Formula	Functional	Remark	Static dielectric constant
amorphous Sb20Se80	r2SCAN meta-GGA	-	14.319
GeSbTeSe glass (atomic ratio Ge:Sb:Te:Se = 14:30:16:40)	r2SCAN meta-GGA	a learned potential made the glass	23.372
Bi12.8Si9.2Te13.5O64.5 glass	r2SCAN meta-GGA	a learned potential made the glass	18.092
amorphous Ga11Te89	r2SCAN meta-GGA	-	34.078
Ti18.5Ta8.3Bi6.3O67 glass	r2SCAN meta-GGA	a learned potential made the glass	25.877
AsTe glass (atomic ratio As:Te = 39:61)	r2SCAN meta-GGA	-	22.629
SbTeS glass (atomic ratio Sb:Te:S = 5:22:73)	r2SCAN meta-GGA	-	8.712
amorphous Bi59Nb41 oxide	r2SCAN meta-GGA	a learned potential made the glass	33.012
SbSe glass (atomic ratio Sb:Se = 19:81)	r2SCAN meta-GGA	-	11.901
AsTeSe glass (atomic ratio As:Te:Se = 13:15:72)	r2SCAN meta-GGA	-	11.520
AsTe glass (atomic ratio As:Te = 38:62)	r2SCAN meta-GGA	-	23.812
GeTeSe glass (atomic ratio Ge:Te:Se = 6:60:34)	r2SCAN meta-GGA	-	20.788
GeAsTeS glass (atomic ratio Ge:As:Te:S = 36:28:26:10)	r2SCAN meta-GGA	a learned potential made the glass	19.170